{"compound": "Pd4Pt2Au3Bi", "space_group": "P4mm", "method": "r2SCAN+rVV10", "calculated band gap [eV]": 0.00}
{"compound": "Tl2Sr11Zn23O36", "space_group": "Pm", "method": "hybrid DFT (HSE06)", "calculated band gap [eV]": 2.65}
{"compound": "Li15Mg3N7", "space_group": "P3m1", "method": "hybrid DFT (HSE06)", "calculated band gap [eV]": 2.60}
{"compound": "Cd16PdTe16", "space_group": "R3m", "method": "hybrid DFT (HSE06)", "calculated band gap [eV]": 1.08}
{"compound": "KLa2SbTe2", "space_group": "P-3m1", "method": "r2SCAN+rVV10", "calculated band gap [eV]": 0.91}
{"compound": "germanium disulfide (GeS2)", "space_group": "I-42d", "method": "DD-r2SCANH with spin-orbit coupling", "calculated band gap [eV]": 4.20, "expt.": "GeS2 (phase not stated): band gap 3.4 eV"}
{"compound": "InGaP2", "space_group": "Pmc21", "method": "hybrid DFT (HSE06)", "calculated band gap [eV]": 1.81, "expt.": "Ga0.5In0.5P (alloy, F-43m): band gap 1.9 eV (298 K, direct, random alloy (disordered Ga/In))"}
{"compound": "HfTiN2", "space_group": "R-3m", "method": "DFT (r2SCAN)", "calculated band gap [eV]": 0.00}